DFT results

- As replacing Si at the Σ5 (310) symmetric tilt boundary about [001] in fluorite-structured NiSi2, substitutional at a Si site 0.9 Å from the GB plane, one solute per 0.92 nm²: r2SCAN (remark: not checked against measurements) segregation energy E_seg (zero: solute substituting in bulk NiSi2, negative: bound) -0.44 eV